rhombohedral BaTiO3 (R3m), Pd on Ba's site | HSE06 hybrid DFT | distance from the Pd atom to its nearest neighbour, O (charge -1): 2.18 Å | displacement of the Pd atom from the lattice site (charge -1): 0.55 Å | distance from the Pd atom to its nearest neighbour, O (charge -2): 2.63 Å | displacement of the Pd atom from the lattice site (charge -2): 0.44 Å